First-principles data

According to r2SCAN meta-GGA, MgNi₂Sc₆ (space group Immm) has a plasma frequency of 1.45 eV, a rms Fermi velocity of 1.16 ×10⁵ m/s, a resistivity times mean free path of 31.0 ×10⁻¹⁶ Ω m², a lowest plasma frequency of 1.28 eV, a highest plasma frequency of 1.69 eV and a resistivity times mean free path along best axis of 26.3 ×10⁻¹⁶ Ω m². According to r²SCAN+rVV10, C₁₆H₁₂K₂O₆ (space group P2₁/c) has an electrons per atom (filled shells, O 2p) of 4.7 and a band centre from the valence band top (filled shells, O 2p) of -3.07 eV. At the r²SCAN+U shifted to the HSE06 gap level, rosiaite-type manganese antimonate shows a refractive index at 589 nm (across c) of 1.98 and a refractive index at 589 nm (along c) of 1.91. At the r2SCAN meta-GGA level, L21 Au₂InYb shows a mean interband ε2 from 800 to 2500 nm of 72. At the r2SCAN meta-GGA level, AlBNi₃Y (space group P6/mmm) shows a volume of 12.9 Å³/atom. According to r²SCAN+U, AgC₂FeO₆ (space group R3̄) has a Curie Weiss temperature of -94 K. According to r²SCAN+rVV10, BaAu2SiTe4 (space group I-42m) has a width of hyperbolic range of 0.01 eV and a mean interband ε2 from 800 to 2500 nm of 3.8. According to r²SCAN+rVV10, Ba₄Pt (space group P2/m) has a density of 4.72 g/cm³. At the r2SCAN meta-GGA level, Nb₄W₅ (space group I4/mmm) shows an energy of formation of -0.04 eV/atom. At the HSE06 hybrid DFT level, AsCd₄KP₂ (space group R3̄m) shows a calculated band gap of 0.56 eV. According to r2SCAN meta-GGA, Al₆BTa₁₀ (space group P3̄1m) has an electrons per atom (filled shells, Ta 5d) of 4.0, a band centre from the Fermi level (filled shells, Ta 5d) of -2.11 eV, an electrons per atom (filled shells, Al 3p) of 2.4, a band centre from the Fermi level (filled shells, Al 3p) of -2.77 eV, an electrons per atom (filled shells, B 2p) of 2.6 and a band centre from the Fermi level (filled shells, B 2p) of -2.97 eV. According to r²SCAN+rVV10, BaPtAl (space group P4/nmm) has a colour CIELAB (L*) of 82, a colour CIELAB (a*) of -1, a colour CIELAB (b*) of 15 and a colour CIELAB (C*) of 15. According to r²SCAN+U, F₅MnY (space group C2/c) has a bulk modulus of 88 GPa. At the HSE06 hybrid DFT level, GaVF3 (space group Pm-3m) shows a calculated least direct gap of 1.82 eV. At the r²SCAN+rVV10 level, AgGdSrTe₃ (space group Cmcm) shows a band centre from the valence band top (filled shells, Te 5s) of -10.83 eV, an electrons per atom (filled shells, Te 5p) of 4.9 and a band centre from the valence band top (filled shells, Te 5p) of -2.27 eV. At the r2SCAN meta-GGA level, K₃CmO₃ (space group Imma) shows an electrons per atom (filled shells, O 2p) of 5.1 and a band centre from the valence band top (filled shells, O 2p) of -2.06 eV. At the r2SCAN meta-GGA level, NbSc₄Zn₅ (space group P4/mmm) shows a volume of 17.8 Å³/atom. At the r2SCAN meta-GGA level, MnNiTa (space group Imma) shows an elastic constant (C44) of 134 GPa, an elastic constant (C55) of 128 GPa and an elastic constant (C66) of 101 GPa. At the r2SCAN meta-GGA level, Au₂LaZn₅ (space group Immm) shows a states at Fermi level with spin-orbit coupling of 0.44 per eV per atom. According to r2SCAN meta-GGA, Co₅FeMn₆ (space group Immm) has a net moment of 1.92 μB/atom. According to r2SCAN meta-GGA, Bi₂FLa₂OS₄ (space group P4̄m2) has a states at Fermi level with spin-orbit coupling of 0.24 per eV per atom. At the r2SCAN meta-GGA level, Pd₅Rh (space group P4/mmm) shows a resistivity times mean free path along worst axis of 8.90 ×10⁻¹⁶ Ω m² and a spin polarisation of current of 12 %. At the r2SCAN meta-GGA level, Ca₅Ga₂Mg₂ (space group Cmce) shows a volume of 31.1 Å³/atom. At the r²SCAN+U level, CrGeO₆V (space group P4₂nm) shows a mean spins with what they induce (Cr) of 3 μB.